PET-OMat-S (machine-learned potential) run on Al₂Co₃RhNi₂ [Fmmm] (remark: doubtful: the cell and its end members may not have kept one structure) finished: E_mix (ref. AlCo₂Ni and AlRh₂Ni, both P4/mmm) = 32.46 meV atom⁻¹